First-principles data

Crystal, System, Theory, Remark, Result
the gas-phase reaction AlH2(OH) → AlH(OH) + H, -, ωB97M-V//PBE0-D3(BJ), not checked against measurements, bond dissociation enthalpy at 298 K 359.0 kJ/mol; Gibbs energy of reaction at 298 K and 1 bar 325 kJ/mol; Gibbs energy of reaction at 500 K and 1 bar 301 kJ/mol; Gibbs energy of reaction at 700 K and 1 bar 277 kJ/mol
gas-phase reaction VI3 → VI2 + I, -, ωB97M(2)//PBE0-D3(BJ), -, bond dissociation enthalpy at 298 K 209.8 kJ/mol
gas-phase reaction Mg(iBu)Cl → MgCl + iBu, -, CCSD(T)//PBE0-D3(BJ), not checked against measurements, bond dissociation enthalpy at 298 K 253.0 kJ/mol
gas-phase reaction Fe(thd)3 → Fe(thd)2 + thd, "thd: 2,2,6,6-tetramethyl-3,5-heptanedionato", PBE0-D3(BJ), not checked against measurements; a ground state's spin is unsure, bond dissociation enthalpy at 298 K 236.0 kJ/mol; reaction entropy at 298 K and 1 bar 232 J/(mol K)